First-principles data

r2SCAN meta-GGA run on NbCu in P-6m2 finished: DOS near E_F (about ±0.2 eV) = 0.747 states/eV per atom, average v_F = 5.360 10⁵ m/s
PET-OMAD-S (machine-learned potential) run on W₆Al in Fmmm, no. 69 finished: Voigt–Reuss–Hill shear modulus = 102.1 GPa, modulus of elasticity (Hill average) = 271.1 GPa